Simulation summary

Task: estimate the r2SCAN+rVV10 result for the ligand transfer F* + Si(CH3)4 → CH3* + SiF(CH3)3, which hands CH3 to a top Hf atom (originally bonded to 6 F) on HfF4 (-111) (1.78 nm² cell).
Answer: d(C–Hf) of the new bond in the product 2.17 angstrom